In experiments on Bi2SrO6 (P-31m), the optical gap is 1.93 eV (diffuse reflectance). Calculations on Bi2SrO6 (space group No. 162) with r2SCAN+D4 yield a theoretical energy band gap of 1.80 eV.

Calculations on NaBaP3O9 (space group P212121) with PBE+D3 yield a theoretical energy band gap of 5.53 eV.